| compound | system | functional | remark | total electron-impact ionization cross section at 500 eV [Å²] | total electron-impact ionization cross section at 1000 eV [Å²] |
|---|---|---|---|---|---|
| gaseous [TaF5]2 | name: tantalum pentafluoride dimer | binary-encounter-Bethe (BEB) theory on G0W0 levels//ωB97X-D3(BJ) | not checked against measurements | 11.4 | 7.33 |